## 1st TS for Ge-Si cleavage with OH⁻(aq) as the etching species and the Ge(SiH3)(OH)2-SiH3 cluster standing in for SiGe, 3 further explicit waters, etchant at 1 mol/L, associative path; at this point: Ge-O forms and H transfer
B3LYP-D4/C-PCM results
Ge-Si distance (bond to the leaving group): 2.387 Å
magnitude of the imaginary frequency: 846 cm-1
Ge-O distance (forming bond): 2.638 Å
angle between the forming bond and the bond to the leaving group: 74 degrees

## the third transition state in the aqueous cleavage of the Ge-Si bond of Ge(OH)3-SiH3 (a cluster model of SiGe) by OH⁻, 3 further explicit waters, etchant at 1 mol/L, associative path; at this point: H transfer
B3LYP-D4/C-PCM results
Ge-Si distance (bond to the leaving group): 4.135 Å
magnitude of the imaginary frequency: 1030 cm-1